{"compound": "CaLaZnAl", "space_group": "F-43m, #216", "method": "r²SCAN", "Fermi-level density of states [per eV per atom]": 0.41}
{"compound": "BaMo3O10", "space_group": "P2_1/c, #14", "method": "r²SCAN", "nearest-neighbour Mo–O distance [Å]": 1.70, "nearest-neighbour Ba–O distance [Å]": 2.66}
{"compound": "La2NiScSe5", "space_group": "Cmc2_1, #36", "method": "r²SCAN", "La 5d PDOS per atom integrated over occupied states": 1.8, "La 4f PDOS per atom integrated over occupied states": 0.2, "mean energy of the filled lanthanum 4f states measured from the Fermi level [eV]": -2.41, "Ni 3d PDOS per atom integrated over occupied states": 8.7, "mean energy of the filled nickel 3d states measured from the Fermi level [eV]": -1.94, "Sc 3d PDOS per atom integrated over occupied states": 1.7}
{"compound": "PaICl6", "space_group": "P-1", "method": "HSE", "calculated smallest direct band-gap energy Eg,dir [eV]": 2.86, "calculated SOC-corrected band gap [eV]": 2.65, "calculated min. direct gap (incl. SOC) [eV]": 2.69}
{"compound": "CoPtSn4", "space_group": "P4/mmm, #123", "method": "r²SCAN", "Fermi-level density of states [per eV per atom]": 0.27}
{"compound": "AlCrF6", "space_group": "P-31c, #163", "method": "HSE", "calculated smallest direct band-gap energy Eg,dir [eV]": 5.94}
{"compound": "Ba2CdBiSb", "space_group": "Cmc2_1, #36", "method": "r²SCAN+rVV10 shifted to the HSE06 gap", "calculated energy difference ΔE (absorption onset minus band gap) [eV]": 0.21, "photon energy at which the direct absorption coefficient reaches 10 μm⁻¹ [eV]": 1.85, "589 nm absorption coefficient due to k-conserving transitions [per μm]": 18, "photovoltaic efficiency limit of a 0.5 μm film from direct optical transitions [%]": 22.0}
{"compound": "BiAsTeSe2", "space_group": "R3m, #160", "method": "r²SCAN+rVV10", "pressure derivative of the band gap [meV/GPa]": -150, "calculated ∂Eg/∂(ln V) [eV]": 4.73, "calculated dE_g^dir/d ln V [eV]": 4.73, "bulk modulus (K) [GPa]": 31.6}
{"compound": "ZnV3O7", "space_group": "Pnma, #62", "method": "r²SCAN+U", "Zn 3d PDOS per atom integrated over occupied states": 9.9, "band center ε_3d − E_VBM of occupied Zn states [eV]": -5.92, "V 3d PDOS per atom integrated over occupied states": 3.0, "band center ε_3d − E_VBM of occupied V states [eV]": -3.52, "O 2p PDOS per atom integrated over occupied states": 4.9, "band center ε_2p − E_VBM of occupied O states [eV]": -4.12}
{"compound": "MnCo2", "space_group": "P-3m1, #164", "method": "r²SCAN", "ε2^inter(0.5 eV)": 52, "ε2^inter(0.75 eV)": 27, "ε2^inter(1 eV)": 24, "ε2^inter(1.25 eV)": 21, "ε2^inter(1.5 eV)": 21, "ε2^inter(2 eV)": 17}
{"compound": "Ba2AgAl7", "space_group": "P-4m2", "method": "r²SCAN", "real relative permittivity (n² − k²) at 633 nm": 1.3, "absorptive part ε2 of the complex permittivity for 633 nm light": 30}
{"compound": "Na2Ta2(P2O7)3", "space_group": "P6_3/m, #176", "method": "r²SCAN", "spin-orbit-corrected cohesive energy E_coh [eV/atom]": 5.70}
{"compound": "CaWO4", "space_group": "P2/c, #13", "method": "HSE", "calculated band gap [eV]": 4.97}
{"compound": "erythrosiderite (K2FeCl5·H2O)", "method": "r²SCAN+U", "energy offset ΔE to the next same-spin valence band [eV]": 0.00}
{"compound": "Ra2CuUS5", "space_group": "Cmc2_1, #36", "method": "r²SCAN+rVV10", "formation energy from the elements [eV/atom]": -1.75}
{"compound": "LaIn", "space_group": "Cmcm", "method": "r²SCAN", "cell volume per atom [Å3/atom]": 30.1}
{"compound": "CsBa2BiO5", "space_group": "Immm, #71", "method": "r²SCAN", "formation energy from the elements [eV/atom]": -2.07}
{"compound": "Ca3Co2O7", "space_group": "Cmc2_1, #36", "method": "r²SCAN+U", "average Bader charge of Ca [e]": 1.59, "average Bader charge of Co [e]": 1.67, "average Bader charge of O [e]": -1.16}
{"compound": "Cs2AgIrF6", "space_group": "Fm-3m, #225", "method": "r²SCAN", "cell volume per atom [Å3/atom]": 17.6}
{"compound": "CsMgInAs2", "space_group": "C2/m, #12", "method": "r²SCAN+SOC", "spin splitting ΔEVB [meV]": 0.00, "k-linear spin-splitting coefficient of the valence band [eV Å]": 0.00, "spin splitting of the conduction band [meV]": 0.00, "spin-splitting coefficient α for conduction electrons [eV Å]": 0.00}
{"compound": "Rb3Ca(PO4)2", "space_group": "C2/m, #12", "method": "r²SCAN", "calculated band gap [eV]": 0.22}
{"compound": "Y3PtGa3Si2", "space_group": "P-62m, #189", "method": "r²SCAN", "bare plasma frequency ωpl [eV]": 3.47, "√⟨v_F²⟩ [×10⁵ m/s]": 4.72, "interconnect figure of merit ρλ [×10⁻¹⁶ Ω m²]": 20.8, "min. plasma freq. [eV]": 3.21, "maximum plasma frequency [eV]": 3.59, "product of bulk resistivity and mean free path (ρ0λ) along the optimal axis [×10⁻¹⁶ Ω m²]": 20.0}
{"compound": "Ni2RhCu3", "space_group": "P2_1/m, #11", "method": "r²SCAN", "bare plasma frequency ωpl [eV]": 4.55, "√⟨v_F²⟩ [×10⁵ m/s]": 3.39, "interconnect figure of merit ρλ [×10⁻¹⁶ Ω m²]": 10.4, "min. plasma freq. [eV]": 3.93, "maximum plasma frequency [eV]": 5.49, "product of bulk resistivity and mean free path (ρ0λ) along the optimal axis [×10⁻¹⁶ Ω m²]": 6.91}
{"compound": "C2H10N2O12S4Zn3", "space_group": "C2/c", "method": "r²SCAN+rVV10", "pressure derivative of the band gap [meV/GPa]": 36.9, "calculated ∂Eg/∂(ln V) [eV]": -0.97, "calculated dE_g^dir/d ln V [eV]": -0.83, "bulk modulus (K) [GPa]": 26.2}